{"formula": "an isolated pair of neutral Zr and Tl atoms", "case": "lowest electronic state found, spin-unrestricted", "xc": "scalar-relativistic ωB97M-V", "remark": "unlike r2SCAN's", "twice the total spin projection (2S_z) at 0.8 Å": 1, "twice the total spin projection (2S_z) at 1.3 Å": 3, "twice the total spin projection (2S_z) at 1.4 Å": 3, "twice the total spin projection (2S_z) at 1.5 Å": 3, "twice the total spin projection (2S_z) at 1.8 Å": 1, "twice the total spin projection (2S_z) at 2 Å": 1}